r2SCAN + a Boltzmann size-effect model predicts that D1a Ni4W ((111) top surface, current along [10-1], single crystal with fully diffuse surfaces) (remark: not checked against measurements; its bulk resistivity comes from a calculation that missed its lab check) has an electrical resistivity at T = 295 K for a square cross-section interconnect line with 5 nm width of 56.3 μΩ·cm, an electrical resistivity at T = 295 K for a square cross-section interconnect line with 10 nm width of 42.0 μΩ·cm and an electrical resistivity at T = 295 K for a square cross-section interconnect line with 20 nm width of 35.0 μΩ·cm.

r2SCAN predicts that C on O's site next to Ti on Zr's site in monoclinic ZrO2 (P21/c) (charge +2, on the O site with 3 Zr at 2.05 to 2.16 Å) (remark: such values missed their lab check) has an initial-state O 1s BE shift vs. pristine bulk (one atom at 3.3 Å from the defect center, lower-valued of 2 distinct environments there) of 0.29 eV, an initial-state ΔEB(O 1s) w.r.t. perfect crystal (one atom at r = 3.3 Å from defect center, higher-valued of 2 site types at this r) of 0.40 eV, an initial-state O 1s BE shift vs. pristine bulk (one atom at 3.4 Å from the defect center, lower-valued of 2 distinct environments there) of 0.34 eV, an initial-state ΔEB(O 1s) w.r.t. perfect crystal (one atom at r = 3.4 Å from defect center, higher-valued of 2 site types at this r) of 0.43 eV, an initial-state ΔBE(O 1s) vs. defect-free crystal (single atom at r = 3.5 Å from defect center) of 0.34 eV and an initial-state ΔBE(O 1s) vs. defect-free crystal (single atom at r = 4.2 Å from defect center) of 0.61 eV.

HSE06 gives H_i in the interfacial region of Si3N4 on Si(111) (2.4 Å into the Si from interface 2, bonded to 1 Si at charge +1, bonded to 1 Si at charge -1) (remark: one site in one model) a total spin moment in charge state +1 of 0.00 μB, a shortest bond length of the H atom, to Si, charge state +1 of 1.524 Å and an IAO partial charge on H (charge state +1) of -0.14 e.

ωB97M-V//r2SCAN+rVV10 gives the reaction Sn* + 4 F* + 3 H(Me2amd)(g) → Sn vacancy + SnF(Me2amd)3(g) + 3 HF(g) (Me2amd = N,N'-dimethylacetamidinate) at a top Sn atom (originally bonded to 5 O and 1 F) on fluorinated rutile SnO2(110) slab with 9.3 surface F per nm² (1.29 nm² cell) (remark: r2SCAN+rVV10 missed its lab check on which materials etch; sensitive to the slab's thickness) a net reaction energy per atom removed of 5.91 eV.

r2SCAN predicts that oxygen vacancy (V_O) close to the interface between amorphous ZrO2 and amorphous SiO2 (0.3 Å into the amorphous ZrO2 from interface 1) (remark: one site in one model; shallow levels aren't counted; a lower structure may be missing) has a preferred charge state for a Fermi level at the valence band top of amorphous ZrO2 of 2 e and a q at EF = E_CBM of amorphous ZrO2 of 0.00 e.

r2SCAN+rVV10 gives the etch step H(g) → H (on its neighbour Si), with the surface's Ge-Si parted (the first reaction of H• near the Ge-Si dimer bond of (*Si)2(*SiF)GeF) on Si0.5Ge0.5(100)-(2×1) with one F per dimer atom (near the site: one Si atom starts bonded to F at 1.59, Ge at 2.38, Ge at 2.39, Ge at 2.46 Å, 1.22 nm² cell) (remark: its electronic state is in doubt; one random arrangement of the alloy) a r(Si–H) for the newly formed bond, product of 1.49 Å.

r2SCAN+rVV10 gives t-phase HfO2 (P42/nmc) with 6.25% Ba (cation-site basis) and 3.12% compensating O vacancies (O-site basis) (clamped to the polar phase's (111) plane at +2% biaxial strain, in its own lowest orientation, one quasi-random Hf30Ba2O62 cell) (remark: the tetragonal cell is distorted, and is tetragonal only on average) a cell volume normalised by the number of cation sites of 34.62 Å^3 and a σin-plane, mean (+ tensile, − compressive) of 4.9 GPa.

r2SCAN gives oxygen-site fluorine (FO) in cubic Y2O3 (net spin 1 μB at charge 0 and 0 μB at charge -1, in a metastable form at charge 0) (remark: it has rearranged away from the named sites; the host also self-traps holes; such values missed their lab check) an emission linewidth at 0 K for hole capture by the -1 charge state of 0.46 eV.

HSE06 ΔSCF on r2SCAN geometries gives a Zn atom (neighbours O at 1.98, 2.02, 2.06 and 2.19 Å; H at 1.85 Å; nearest metal Ga at 2.87 Å; 1.75 Å from the defect) at an O vacancy holding two H (charge 0; as two H on metals; the missing O was bonded to 1 In, 2 Ga and 1 Zn; nearest metals Ga at 1.7 Å, Zn at 1.8 Å, In at 2.2 Å, Ga at 3.1 Å and In at 3.7 Å) in amorphous InGaZnO_x (In/Ga/Zn molar ratio 2/1/1) (remark: not checked against measurements; a learned potential made the glass) a Zn 2p core-level binding energy shift relative to the Zn average in the defect-free film of 0.37 eV.

r2SCAN predicts that molybdenum at a Σ3 (112)[1-10] symmetrical tilt grain boundary in face-centered cubic rhodium (substituting for Rh, 1.41 solute atoms per nm²) (remark: the solute's site lies off the boundary plane) has a minimum Mo-Rh distance of 2.56 Å, a q_Bader(Mo solute) of 1.07 e and a GB expansion along the plane normal, referenced to the clean GB of 0.01 Å.

PW6B95-D3(BJ)//ωB97X-D3(BJ) predicts that the formation of Rh(CH2CHCH2)(NH2)2(CO) from Rh(CH2CHCH2)(CO) and N2H4 by gas-phase oxidative addition (remark: the same calculation in ωB97M-V missed its lab check on transition metals' reaction enthalpies; a species has a lower, rearranged form) has a ΔH of reaction at 298 K of -96.3 kJ/mol.

r2SCAN predicts that In substituting for Hf near the a-HfO2/a-In2O3 interface (2.2 Å into the amorphous HfO2 from interface 1, at a site bonded to 6 O) (remark: one site in one model; involves a charge at which the stack's own anions bond to each other; the same calculation in HSE06 missed its lab check) has a U_eff = E(q+1) + E(q−1) − 2E(q) at q = 0 of -0.39 eV.

HSE06 predicts that oxygen-site carbon (CO) in α-Al2O3 (net spin 2 μB at charge 0 and 1 μB at charge -1) (remark: such energies were too low in their lab check) has an Eem for electron capture at q = 0 (vertical, if radiative) of 2.92 eV, a vertical excitation energy from the defect level to the CBM, initial charge state -1 of 5.78 eV, an Eem for hole capture at q = -1 (vertical, if radiative) of 2.33 eV and a vertical photoionization energy for hole emission from charge state 0 of 5.20 eV.

r2SCAN gives an O vacancy with added 2 H near the interface of SiO2 on Si(001) (model 3) (5.6 Å into the amorphous SiO2 from interface 1) (remark: one site in one model; includes a wider rearrangement of the stack; not checked against measurements) a passivation energy gain relative to 2 free H atoms (positive = bound), for charge 0 both with and without the added atoms of 5.90 eV, an energy to remove 2 H atoms to the free-atom limit, Fermi level at the top of the Si valence band of 5.90 eV, a binding energy of 2 H atoms with respect to free atoms, positive for bound, Fermi level at the middle of the Si band gap of 5.90 eV and a binding energy relative to 2 free H atoms (positive if bound), Fermi level at the CBM of Si of 5.90 eV.

r2SCAN+rVV10//rev-vdW-DF2 gives the splitting of surface-bound SiBr2CH3 into surface-bound CH3 and SiBr2 on the Si-terminated (210) face of HfSi (b shortest, a longest) (remark: not checked against measurements) a ΔE_rxn (species adsorbed separately) of 0.88 eV.

harmonic transition-state theory on optB88-vdW//rev-vdW-DF2 gives the step HCOOH* → COOH* + H* on DMBD-precovered Ru(0001) (1.3 DMBD/nm²) (1.59 nm² cell, dmbd: 2,3-dimethylbutadiene) (remark: the same calculation in rev-vdW-DF2 missed its lab check on clean surfaces' barriers; any barrier to entering the layer is left out) a log10 of the reactive sticking coefficient at 300 °C, neglecting site blocking by the layer of -0.1.

RPBE ΔSCF on r2SCAN+rVV10 geometries gives a C atom (bonded to H, 2 C and Hf) of intact adsorbed HfCp(NMe2)3 on clean CoSi2(111) with the surface stacking sequence Si/Co/Si (coverage 0.91 per nm²) (remark: not checked against measurements; partly dissociated, with a bond stretched by over 18%; the hole is probably overscreened in this small cell; a charge-transfer final state, so the main line may lie higher) a core-level C 1s binding-energy shift (relative to C bonded to H, 2 C and Hf in gaseous HfCp(NMe2)3, after adding the adsorbate-free surface's work function) of -0.71 eV.

r2SCAN gives a Ga atom (neighbours O at 1.95, 2.00, 2.09, 2.32 and 2.34 Å; H at 1.55 Å; nearest metal Ga at 3.07 Å; 1.55 Å from the defect) at interstitial H (charge -1; as H on metal; nearest metals Ga at 1.6 Å, Ga at 2.8 Å, Ga at 2.9 Å, Ga at 3.0 Å and Ga at 3.2 Å) in amorphous Ga2O3 (remark: such values missed their lab check; a learned potential made the glass; usually not the lowest form at this charge) a ⁷¹Ga quadrupolar coupling constant C_Q of -37.0 MHz and an EFG tensor asymmetry of 0.49.

HSE06-D3(BJ)//r2SCAN+rVV10 gives the ligand transfer F* + HBr → Br* + HF, which hands Br to a top Al atom (originally bonded to 5 F) on surface site with coordination number 5 on α-AlF3(01-12) (1.92 nm² cell) (remark: not checked against measurements; the ligand ends on another atom) a reaction energy from the most strongly bound state found to the separated products of 1.45 eV.

r2SCAN+rVV10 with HSE06 band edges predicts that ruthenium at an interstitial site (Ru_i) in tetragonal Al2SbAs (P-4m2, #115) (an ordered alloy, in the growth that favours it most, with chemical potentials relative to the elements of -1.3 eV for Ru) (remark: a lower state may be missing; not checked against measurements) has a defect formation energy at the valence band maximum (q = +2) of 2.05 eV, a defect formation energy at the valence band maximum (q = +1) of 2.33 eV, a defect formation energy at the valence band maximum (q = 0) of 3.21 eV, a defect formation energy at the valence band maximum (q = -1) of 4.84 eV, a defect formation energy at the valence band maximum (q = -2) of 6.54 eV and a defect formation energy at mid-gap of 3.00 eV.

LDA on r2SCAN+rVV10 geometries predicts that a shorted capacitor of wurtzite Zn0.67Mg0.33O (0001) between Rh-ended RhAl(001) electrodes (8 cation planes thick, ordered alloy with zigzag chains of the rarer cation, CsCl-type RhAl strained to fit the film, abrupt single-domain model) (remark: not checked against measurements; the electrode is strained by up to 5.8%; a band edge may be pinned at the Fermi level) has an out-of-plane E-field in the film (negative if depolarizing) of 1.5 MV/cm.

r2SCAN+rVV10 on rev-vdW-DF2 geometries predicts that an ordered monolayer of the sulfonic acid C10H5F17O3S (R-SO3H → RSO3* + ½ H2, R = 1H,1H,2H,2H-perfluorodecyl) on Ag(111) (clean surface) (2.32 molecules per nm², 1 per cell) (remark: not checked against measurements) has a ΔE_rxn per molecule (vs uncoated surface + gas, negative if favourable) of -1.83 eV and a work function Φ of the uncoated substrate of 4.53 eV.

r2SCAN-D4//rev-vdW-DF2 gives solid Cr(C10H14O)(CO)3 (C10H14O has SMILES CCOCCc1ccccc1) (molecular crystal, space group P21/c, 4 formula units per primitive cell) (remark: the same calculation in rev-vdW-DF2 missed its lab check on differences between like compounds) a vibrationless sublimation energy Δ_subE at 0 K of 120.7 kJ/mol, a solid-to-gas enthalpy change at 298 K of 115.0 kJ/mol and a D4 term of the sublimation energy excluding zero-point and thermal effects of 63.8 kJ/mol.

rev-vdW-DF2 gives the reaction N2O* → N2* + O* on Ir(111) precovered with 1.9 hfac per nm² (1.61 nm² cell, hfac: hexafluoroacetylacetonate) (remark: not checked against measurements) a ΔE_rxn (species adsorbed separately) of -2.14 eV.